compound	space group	method	formation energy [eV atom⁻¹]
FeSc$_3$B$_7$	No. 63	DFT-r2SCAN	-0.79
C$_8$H$_{14}$	No. 14	r2SCAN+rVV10	-0.07